First-principles data

At the LDA level, a 2D slab of Cd2 Cl3 I5 Mg2 (under an in-plane biaxial strain of +4%) shows an ionization energy of 6.44 eV.
At the LDA level, wurtzite CdS [P63mc] (+3% biaxial strain in the (0001) plane, other dimensions held) shows a lowest optical phonon at the zone centre (negative if imaginary) of 47.15 cm⁻¹.